Simulation summary

compound	case	method	remark	energy of segregation from the centre of the film (negative if favourable) [eV per Sr]
isolated slab with 6 metal-atom layers built from bulk P21/c Hf0.5Zr0.5O2 in the (-111) orientation	Hf and Zr in alternate planes, with 2 H2O taken up on each face, doped with 1 Sr for Hf and 1 O vacancy per 44 Å² cell, dopants in the outermost cation layer at the face with the higher vacuum level before doping	r2SCAN on r2SCAN+rVV10 geometries	the same calculation in r2SCAN+rVV10 missed its lab check	-2.147